With transition-state theory on rev-vdW-DF2//r²SCAN+rVV10, we obtain for the reaction Si-H* + MoCl5 → Si-Cl* + MoHCl4 (ligand's swap with surface hydrogen) on dimerized Si(100)-(2×1), θ(H) = 1 ML, one H on every dimer atom (1.18 nm² surface cell) (remark: not checked against measurements) a log rate (base 10, s⁻¹ per free site) with the gas at 1 Torr as the initial state, at 100 °C of 0.3, a log rate (base 10, s⁻¹ per free site) with the gas at 1 Torr as the initial state, at 200 °C of 0.2, a log rate (base 10, s⁻¹ per free site) with the gas at 1 Torr as the initial state, at 300 °C of 0.2, a log rate (base 10, s⁻¹ per free site) with the gas at 1 Torr as the initial state, at 400 °C of 0.2, a common logarithm of the rate constant in s⁻¹ for the adsorbed reactant to cross the barrier at 100 °C of 3.6 and a common logarithm of the rate constant in s⁻¹ for the adsorbed reactant to cross the barrier at 200 °C of 5.4.

With r²SCAN-D4//ωB97X-D3(BJ), we obtain for the gas-phase dissociative electron attachment e⁻ + CF3CH2CF3 → CF3CH2⁻ + CF3 (parent molecule: 1,1,1,3,3,3-hexafluoropropane) (remark: not checked against measurements) a thermodynamic threshold energy at 0 K of 2.51 eV.